First-principles data

1. bare monoclinic ZrO2(001), ordered monolayer of the carboxylic acid C13H26O2 (R-COOH → RCOO* + H*, R = dodecyl, H* on a surface anion), 2.48 molecules per nm², 2 per cell: r2SCAN+rVV10 on rev-vdW-DF2 geometries (remark: not checked against measurements; the surface may rebuild to a lower form; includes a rearrangement of the surface) average reaction energy per adsorbate (uncoated surface and gas as reference, negative = favourable) -3.51 eV
2. surface reaction in which Ru(dmbd)(CO)2* on Ru(0001) sheds its 2,3-dimethylbutadiene ligand onto the surface, giving Ru(CO)2* + dmbd*, dmbd: 2,3-dimethylbutadiene: harmonic transition-state theory on rev-vdW-DF2 (remark: this method missed its lab check on barriers; a ligand is bound by another atom than usual; an earlier saddle may be higher; only an estimate, as no saddle converged) log10 of the reverse rate coefficient in s⁻¹ per surface site at 300 °C, for unit coverages of the reacting species 1.0